Computed values

Ni9Ge (Cmmm), (131) surface; r2SCAN; work function 4.62 eV